Calculated properties

At the harmonic transition-state theory on r²SCAN+rVV10//rev-vdW-DF2 level, the reaction Ru(cod)(CO)3* → Ru(CO)3* + cod* on Ru(0001) precovered with 10.1 H per nm² (1.59 nm² cell, cod: 1,5-cyclooctadiene) (remark: the same calculation in rev-vdW-DF2 missed its lab check on clean surfaces' barriers; a bond is so stretched that an adsorbate may be little more than its pieces; a ligand is bound by another atom than usual; the search may have missed a lower arrangement of the layer; only an estimate, as no saddle converged; may be too fast, as any rise to the separated fragments isn't counted) shows a log10 of the forward rate constant in s⁻¹ (200 °C) of -13.5, a log10 of the forward rate constant in s⁻¹ (300 °C) of -8.6 and a log10 of the forward rate constant in s⁻¹ (400 °C) of -5.2.

According to harmonic transition-state theory on optB88-vdW//rev-vdW-DF2, the reaction Rh(C2H4)2(acac)* → Rh(CH3C(O)CHC(CH2)O)(C2H4)2* + H* on Rh(111) precovered with 5.7 NH per nm² (1.57 nm² cell, acac: acetylacetonate) (remark: the same calculation in rev-vdW-DF2 missed its lab check on clean surfaces' barriers; the barrier may be far too high, as the path may not begin at the reactant's lowest pose; may be too fast, as any rise to the separated fragments isn't counted) has a log10 of the forward rate constant in s⁻¹ (200 °C) of -2.7, a log10 of the forward rate constant in s⁻¹ (300 °C) of -0.4 and a log10 of the forward rate constant in s⁻¹ (400 °C) of 1.3.